First-principles data

methyl-functionalized amorphous SiO₂ (model of SiOCH) with 2.8 Si-CH₃/nm² and 1.4 OH/nm², reaction CH3O3S* + H2 → MeSO3H + H* at a full inhibitor layer of methanesulfonic acid (bound by MeSO3H + OH* → CH3SO3* + H2O; 0.7 per nm²), cell footprint 1.45 nm² / HSE06-D3(BJ)//r2SCAN+rVV10 (remark: r2SCAN+rVV10 missed its lab check on layers' densities and losses; one patch of a glass that a learned potential made; the slab may have a lower form) / activation energy Ea referenced to the adsorbed state 1.71 eV / transition-state level, with the zero of energy at the separated reactants 1.60 eV / final-state energy with products adsorbed, relative to reactants at infinite separation 0.67 eV / reaction energy between isolated reactants and isolated products 1.26 eV / by-product desorption energy 0.59 eV